compound, case, functional, remark, initial-state Zn 1s core-level binding energy shift relative to the Zn average in the defect-free film [eV], "Zn 1s BE shift (initial state only, same atom, defective minus pristine) [eV]"
a-In-Zn-O (cation ratio In:Zn = 1:3), "Zn atom (bonded to 4 O; 3.57 Å from the defect) at interstitial H (charge -1; as H on metal; nearest metals Zn at 1.7 Å, Zn at 1.8 Å, In at 2.7 Å, Zn at 2.7 Å and Zn at 2.9 Å)", r2SCAN meta-GGA, "not checked against measurements; a learned potential made the glass; usually not the lowest form at this charge; without the cell's charged background, about 0.2 eV higher per unit of positive charge; with the core hole its sign may differ", -0.48, 0.04